PdBrCl (space group R3m) (1 + 1 superlattice) was studied in rev-vdW-DF2, where its density ρ equals 5.485 g/cm3, its mean nearest-neighbour (NN) spacing equals 2.572 Å, its cell length a equals 3.736 Å, its lattice parameter c equals 16.66 Å, its avg. distance from Br to its 3 NNs equals 2.633 Å and its avg. distance from Cl to its 3 NNs equals 2.541 Å.
InGa2AlAs2P2 (space group Pm) (3 + 3 superlattice) was studied in DFT-PBEsol, where its average electron effective mass equals 0.08 m₀.
Mo6IrPt (space group Pm-3) (1 + 1 superlattice) was studied in DFT-PBEsol, where its calculated electronic band gap equals 0.00 eV.
Within DFT-r2SCAN, ordered SnS0.25Se0.5Te0.25 (space group #47) is found to have a ΔE_f of -0.35 eV/atom.
InGaSeS (space group P21) (2 + 2 superlattice) was studied in HSE06@PBE (remark: doubtful: the k-points may have missed a band edge, or a crossing of bands), where its calculated electronic band gap equals 1.83 eV.
PdPtGe2 (space group Pmc21) was studied in DFT-r2SCAN, where its density of states N(E) averaged over approximately E_F ± 0.4 eV equals 0.248 states/eV per atom.
Within MACE-MPA-0 (machine-learned potential), Fe3Mn3Sn2 (space group #187) is found to have a ΔE_f of 0.08 eV/atom.
A freestanding sheet of BiSbSe2Te was studied in HSEsol (remark: doubtful), where its conduction band minimum below the vacuum level equals 4.69 eV.
Within DFT-PBEsol, BGaIn2P4 (space group #115) (superlattice period 1 + 1) (remark: doubtful) is found to have an average electron effective mass of 0.26 m₀.
Within DFT-PBE, C2Ge4Si4SnZr (space group #25) (superlattice period 1 + 1) is found to have an average volume per atom of 19.4 Å³/atom.
A sheet of Sb2SSeTe (two layers, parallel, Te over Sb) was studied in HSE03, where its calculated electronic band gap equals 0.39 eV.
A freestanding sheet of ordered In0.5Ga0.5Se0.5Te0.5 (bilayer, 0° twist, Se at the hollow site) was studied in PBE0@PBE (remark: doubtful), where its IP equals 5.51 eV.
Within r2SCAN+D3(BJ), Be2IBr3 (space group Cm) is found to have an average volume per atom of 28.9 Å³/atom.
MoTaW6 (space group #166) (superlattice period 1 + 1) was studied in PET-OMAD-S (machine-learned potential), where its average volume per atom equals 15.9 Å³/atom.
Within r2SCAN+rVV10, ordered W0.5Mo0.5SeS (space group #187) (superlattice period 2 + 2) is found to have an average electron effective mass of 0.41 m₀.
WSeS (space group P-6m2) (4 + 4 superlattice) was studied in PBE+D3(BJ), where its direction-averaged optical dielectric constant equals 12.43 and its long-wavelength refractive index n_∞ averaged over polarisation directions equals 3.525.
Within PW91, anti-Ruddlesden–Popper As2Ca4O (space group #139) is found to have an average electron effective mass of 0.25 m₀.
Al3AsPSb (space group #25) (superlattice period 1 + 1) was studied in DFT-r2SCAN, where its average volume per atom equals 24.0 Å³/atom.
Within DFT-PBEsol, cubic perovskite AgF3Mg (remark: doubtful) is found to have an orientationally averaged effective hole mass (harmonic average) of 2.916 m₀.
Within DFT (LDA), Ge4S2TeSe (space group Pm) (1 + 1 superlattice) is found to have an average volume per atom of 21.9 Å³/atom.
Within PBE+D3(BJ), a freestanding sheet of BiSbTe3 (remark: doubtful) is found to have an IP of 5.04 eV.
Within DFT-PBE, Cs2F6HgPb (space group #123) (superlattice period 2 + 2) is found to have a density ρ of 5.940 g/cm3, a mean nearest-neighbour (NN) spacing of 2.549 Å, a cell length a of 4.813 Å, a lattice parameter c of 19.01 Å, an avg. distance from Pb to its 6 NNs of 2.431 Å and an avg. distance from Hg to its 6 NNs of 2.364 Å.
As2Hg (space group #98) was studied in DFT-r2SCAN, where its average volume per atom equals 26.1 Å³/atom.
Within DFT (LDA), a freestanding sheet of SbScSeTe2 (two monolayers in the same orientation, tellurium above selenium) (remark: doubtful) is found to have a vacuum work function of 5.84 eV.
Within SevenNet-l3i5 (machine-learned potential), C4NbTa2V (space group #187) (superlattice period 2 + 2) is found to have a ΔE_f of -0.16 eV/atom.
Within DFT-PBE, CuPd (space group #123) (superlattice period 3 + 3) is found to have a density ρ of 10.32 g/cm3, a mean nearest-neighbour (NN) spacing of 2.596 Å, a cell length a of 2.759 Å, a lattice parameter c of 10.78 Å, an avg. distance from Pd to its 12 NNs of 2.757 Å and an avg. distance from Cu to its 12 NNs of 2.623 Å.
A freestanding sheet of HfSeTe (two monolayers in the same orientation, tellurium above hafnium) was studied in DFT-PBE, where its density of states N(E) averaged over approximately E_F ± 0.2 eV equals 0.214 states/eV per atom.
Mo2TaTi (space group #12) was studied in DFT-PBE, where its density of states N(E) averaged over approximately E_F ± 0.4 eV equals 1.050 states/eV per atom.
A sheet of Bi2Te3 (two layers, turned 180°, Te over Te) was studied in rSCAN, where its IP equals 5.36 eV.
Within PET-OMat-S (machine-learned potential), CdHfZn (space group #74) (superlattice period 1 + 1) is found to have an average volume per atom of 18.9 Å³/atom.
ordered GeS0.5Te0.5 (space group #26) was studied in HSE06@PBE, where its calculated electronic band gap equals 1.34 eV.
Within DFT-PBE, cubic perovskite LaO3Ti is found to have a density of states N(E) averaged over approximately E_F ± 0.4 eV of 0.459 states/eV per atom.